Simulation summary

TlCdRhF6 (thallium cadmium rhodium fluoride) [P312] was studied in PBEsol, where its volume equals 17.9 Å³ per atom.

Within HSE06, Ga2BAs3 [I-4m2] (+3% biaxial strain in the (001) plane) is found to have a theoretical band gap of 1.19 eV.

Rb2NaMgF6 [Fm-3m] was studied in LAK (remark: doubtful: the average over energy may be far from the value at the Fermi level itself, and can even change the other way), where its density of states within about 0.2 eV of the Fermi level equals 1.553 states/eV per atom.

Mg2Zn4TeSSe4 [C2/m] was studied in HSE06, where its volume equals 19.9 Å³ per atom.

Within HSEsol, CaSn2Te3 (calcium tin telluride) [Immm] is found to have a theoretical band gap of 0.91 eV.

Within PBEsol, Cd3Zn4Se7 (cadmium zinc selenide) [R3m] (remark: without LO-TO splitting) is found to have a highest zone-center phonon of 236 cm⁻¹.

Ga3AlP2Sb2 [R3m] (+2.4% axial strain in the [11-20] direction) was studied in PET-OMAD-S (machine-learned potential), where its volume equals 24.5 Å³ per atom.

Be2CuInTe4 (beryllium copper indium telluride) [I-42m] was studied in PBEsol (remark: doubtful), where its mean electronic relative permittivity equals 9.955 and its long-wavelength refractive index (mean over directions) equals 3.155.

Within r²SCAN, CaPdH2 (calcium palladium hydride) [R-3m] is found to have a volume of 14.6 Å³ per atom.

Within r²SCAN, Cs2LaLuS4 (cesium lanthanum lutetium sulfide) [P-3m1] is found to have a lowest optical phonon at the zone centre (negative if imaginary) of 35.49 cm⁻¹, a mean electronic relative permittivity of 4.571, a long-wavelength refractive index (mean over directions) of 2.138 and a birefringence (extraordinary less ordinary index) of -0.140.

CdHg2ZnTe4 (cadmium mercury zinc telluride) [P-4m2] (ε_biax = +2% in the (110) plane) was studied in r²SCAN, where its lowest optical phonon at the zone centre (negative if imaginary) equals 21.94 cm⁻¹.

Within PET-MAD-S 1.6 (machine-learned potential), MoBiAs (molybdenum bismuth arsenide) [Cmc21] is found to have a volume of 21.0 Å³ per atom.